Calculated properties

r2SCAN gives cubic Th<sub>2</sub>W<sub>2</sub>O<sub>7</sub> in Fd-3m a formation energy of -2.7 eV per atom. r2SCAN gives monoclinic Nb<sub>2</sub>SiO<sub>5</sub> in C2/m a formation energy of -2.7 eV per atom. r2SCAN gives Ni2Pt3 in Cmmm a formation energy of -0.1 eV per atom. r2SCAN predicts that Ca2BN2H in Pnma has a formation energy of -1.2 eV per atom.